When the Ti–O complex (Ti_Si–Oᵢ) in 4H-silicon carbide [P6₃mc, No. 186] (lowest formation energy configuration for each q) is calculated with r²SCAN (remark: not checked against measurements), the lowest principal value of the elastic dipole (positive if it expands the crystal) (charge -2, Fermi level at the valence band top) is 18.3 eV, the middle principal value of the elastic dipole (positive if it expands the crystal) (charge -2, Fermi level at the valence band top) is 19.5 eV and the highest principal value of the elastic dipole (positive if it expands the crystal) (charge -2, Fermi level at the valence band top) is 26.0 eV.

When N on O's site next to interstitial Ga in beta-Ga2O3 [C2/m] (in its lowest form at each charge) is calculated with r²SCAN (remark: not checked against measurements), the lowest principal value of the elastic dipole (positive if it expands the crystal) (charge +2, Fermi level at the valence band top) is 13.1 eV, the middle principal value of the elastic dipole (positive if it expands the crystal) (charge +2, Fermi level at the valence band top) is 19.6 eV and the highest principal value of the elastic dipole (positive if it expands the crystal) (charge +2, Fermi level at the valence band top) is 22.3 eV.

When the N–Nb complex (N_O–Nb_Zr) in baddeleyite (zirconia) (lowest formation energy configuration for each q) is calculated with HSE (remark: the supercell may bias an open shell's anisotropy; not checked against measurements), the lowest principal value of the elastic dipole (positive if it expands the crystal) (charge -1, Fermi level at the valence band top) is -2.0 eV, the middle principal value of the elastic dipole (positive if it expands the crystal) (charge -1, Fermi level at the valence band top) is -2.0 eV and the highest principal value of the elastic dipole (positive if it expands the crystal) (charge -1, Fermi level at the valence band top) is 2.3 eV.

We ran r²SCAN on the In–Ta complex (In_Hf–Ta_Hf) in monoclinic hafnium oxide [P2₁/c, No. 14] (lowest formation energy configuration for each q) (remark: not checked against measurements) and found that its lowest principal value of the elastic dipole (positive if it expands the crystal) (charge 0) is -1.8 eV, its middle principal value of the elastic dipole (positive if it expands the crystal) (charge 0) is -1.5 eV and its highest principal value of the elastic dipole (positive if it expands the crystal) (charge 0) is 1.0 eV.

When the As–vacancy complex (As_P–V_P) in zinc-blende gallium phosphide [F-43m, No. 216] (lowest-energy state along the hop path) is calculated with GGA-PBEsol (remark: not checked against measurements), the lowest principal value of the elastic dipole (positive if it expands the crystal) (charge +1, Fermi level at the valence band top) is -6.9 eV, the middle principal value of the elastic dipole (positive if it expands the crystal) (charge +1, Fermi level at the valence band top) is -0.2 eV and the highest principal value of the elastic dipole (positive if it expands the crystal) (charge +1, Fermi level at the valence band top) is 1.3 eV.

When the C–Y complex (C_Al–Y_Al) in alpha-alumina [R-3c, No. 167] (lowest formation energy configuration for each q) is calculated with DD-r2SCAN (remark: not checked against measurements), the lowest principal value of the elastic dipole (positive if it expands the crystal) (charge +1, Fermi level at the valence band top) is 16.8 eV, the middle principal value of the elastic dipole (positive if it expands the crystal) (charge +1, Fermi level at the valence band top) is 23.8 eV and the highest principal value of the elastic dipole (positive if it expands the crystal) (charge +1, Fermi level at the valence band top) is 35.9 eV.

When the Si–vacancy complex (Si_As–V_As) in ZB gallium arsenide (lowest formation energy configuration for each q) is calculated with r²SCAN, the lowest principal value of the elastic dipole (positive if it expands the crystal) (charge 0) is -10.8 eV, the middle principal value of the elastic dipole (positive if it expands the crystal) (charge 0) is -2.2 eV and the highest principal value of the elastic dipole (positive if it expands the crystal) (charge 0) is -0.3 eV.

We ran DD-r2SCAN on the N–P complex (N_O–P_Si) in hafnon (hafnium silicate) (lowest formation energy configuration for each q) (remark: not checked against measurements) and found that its lowest principal value of the elastic dipole (positive if it expands the crystal) (charge 0) is -4.3 eV, its middle principal value of the elastic dipole (positive if it expands the crystal) (charge 0) is 0.1 eV and its highest principal value of the elastic dipole (positive if it expands the crystal) (charge 0) is 0.3 eV.

When the N–S complex (N_Si–S_Si) in diamond cubic silicon [Fd-3m, No. 227] (lowest formation energy configuration for each q) is calculated with DD-r2SCAN, the lowest principal value of the elastic dipole (positive if it expands the crystal) (charge 0) is -20.5 eV, the middle principal value of the elastic dipole (positive if it expands the crystal) (charge 0) is -20.5 eV and the highest principal value of the elastic dipole (positive if it expands the crystal) (charge 0) is -0.1 eV.

We ran HSE on the S–vacancy complex (S_O–V_O) in zircon-type ZrSiO₄ (lowest-energy state along the hop path) (remark: not checked against measurements) and found that its lowest principal value of the elastic dipole (positive if it expands the crystal) (charge +2, Fermi level at the valence band top) is 4.1 eV, its middle principal value of the elastic dipole (positive if it expands the crystal) (charge +2, Fermi level at the valence band top) is 12.6 eV and its highest principal value of the elastic dipole (positive if it expands the crystal) (charge +2, Fermi level at the valence band top) is 21.6 eV.

When Mg on Al's site next to interstitial H in rhombohedral LaAlO3 [R-3c] (in its lowest form at each charge) is calculated with HSE (remark: rough, as the host's stress is far from linear; not checked against measurements), the lowest principal value of the elastic dipole (positive if it expands the crystal) (charge 0) is 6.6 eV, the middle principal value of the elastic dipole (positive if it expands the crystal) (charge 0) is 12.8 eV and the highest principal value of the elastic dipole (positive if it expands the crystal) (charge 0) is 18.3 eV.

When N on O's site next to N on O's site in rutile GeO2 [P42/mnm] (in its lowest form at each charge) is calculated with DD-r2SCAN (remark: the supercell may bias an open shell's anisotropy; not checked against measurements), the lowest principal value of the elastic dipole (positive if it expands the crystal) (charge -1, Fermi level at the valence band top) is 5.2 eV, the middle principal value of the elastic dipole (positive if it expands the crystal) (charge -1, Fermi level at the valence band top) is 9.3 eV and the highest principal value of the elastic dipole (positive if it expands the crystal) (charge -1, Fermi level at the valence band top) is 11.2 eV.

We ran HSE on the N–Li complex (N_O–Liᵢ) in wurtzite zinc oxide [P6₃mc, No. 186] (lowest formation energy configuration for each q) (remark: not checked against measurements) and found that its lowest principal value of the elastic dipole (positive if it expands the crystal) (charge 0) is 4.8 eV, its middle principal value of the elastic dipole (positive if it expands the crystal) (charge 0) is 5.0 eV and its highest principal value of the elastic dipole (positive if it expands the crystal) (charge 0) is 5.9 eV.

We ran DD-r2SCAN on the Mg–Sc complex (Mg_Hf–Sc_Hf) in HZO [Pc, No. 7] (alloy with ordered site occupancies, energetically preferred defect structure taken separately for each charge) (remark: not checked against measurements) and found that its lowest principal value of the elastic dipole (positive if it expands the crystal) (charge -1, Fermi level at the valence band top) is -4.2 eV, its middle principal value of the elastic dipole (positive if it expands the crystal) (charge -1, Fermi level at the valence band top) is 6.9 eV and its highest principal value of the elastic dipole (positive if it expands the crystal) (charge -1, Fermi level at the valence band top) is 11.1 eV.

We ran r²SCAN on the Fe–H complex (Fe_Ga–Hᵢ) in wurtzite gallium nitride [P6₃mc, No. 186] (lowest formation energy configuration for each q) (remark: not checked against measurements) and found that its lowest principal value of the elastic dipole (positive if it expands the crystal) (charge 0) is 6.9 eV, its middle principal value of the elastic dipole (positive if it expands the crystal) (charge 0) is 7.3 eV and its highest principal value of the elastic dipole (positive if it expands the crystal) (charge 0) is 12.5 eV.

We ran DD-r2SCAN on Mg on In's site next to Zr on In's site in bixbyite In2O3 [Ia-3] (in its lowest form at each charge) (remark: not checked against measurements) and found that its lowest principal value of the elastic dipole (positive if it expands the crystal) (charge 0) is -6.2 eV, its middle principal value of the elastic dipole (positive if it expands the crystal) (charge 0) is -5.5 eV and its highest principal value of the elastic dipole (positive if it expands the crystal) (charge 0) is -5.0 eV.

We ran DD-r2SCAN on Ti incorporated on the Y sublattice in C-type yttrium oxide (lowest formation energy configuration for each q) (remark: the supercell may bias an open shell's anisotropy; not checked against measurements) and found that its lowest principal value of the elastic dipole (positive if it expands the crystal) (charge -1, Fermi level at the valence band top) is -3.6 eV, its middle principal value of the elastic dipole (positive if it expands the crystal) (charge -1, Fermi level at the valence band top) is -3.6 eV and its highest principal value of the elastic dipole (positive if it expands the crystal) (charge -1, Fermi level at the valence band top) is -1.8 eV.

We ran r²SCAN on interstitial Fe in rutile SnO2 [P42/mnm] (in the lowest form on its migration path) (remark: the supercell may bias an open shell's anisotropy; not checked against measurements) and found that its lowest principal value of the elastic dipole (positive if it expands the crystal) (charge +3, Fermi level at the valence band top) is 8.2 eV, its middle principal value of the elastic dipole (positive if it expands the crystal) (charge +3, Fermi level at the valence band top) is 10.3 eV and its highest principal value of the elastic dipole (positive if it expands the crystal) (charge +3, Fermi level at the valence band top) is 18.7 eV.

When the Ga–Hf complex (Ga_Al–Hf_Al) in wurtzite aluminum nitride (lowest formation energy configuration for each q) is calculated with DD-r2SCAN (remark: not checked against measurements), the lowest principal value of the elastic dipole (positive if it expands the crystal) (charge 0) is 14.5 eV, the middle principal value of the elastic dipole (positive if it expands the crystal) (charge 0) is 15.8 eV and the highest principal value of the elastic dipole (positive if it expands the crystal) (charge 0) is 17.1 eV.

We ran DD-r2SCAN on C on Si's site next to Ga on Si's site in alpha-quartz SiO2 [P3221] (in its lowest form at each charge) (remark: the supercell may bias an open shell's anisotropy; not checked against measurements) and found that its lowest principal value of the elastic dipole (positive if it expands the crystal) (charge 0) is -6.0 eV, its middle principal value of the elastic dipole (positive if it expands the crystal) (charge 0) is -0.5 eV and its highest principal value of the elastic dipole (positive if it expands the crystal) (charge 0) is 7.0 eV.

When the Pd–vacancy complex (Pd_Zr–V_Zr) in rock-salt zirconium nitride (lowest-energy state along the hop path) is calculated with RPBE (remark: a rival form or path lies close; not checked against measurements), the lowest principal value of the elastic dipole (positive if it expands the crystal) is -1.3 eV, the middle principal value of the elastic dipole (positive if it expands the crystal) is 2.8 eV and the highest principal value of the elastic dipole (positive if it expands the crystal) is 3.4 eV.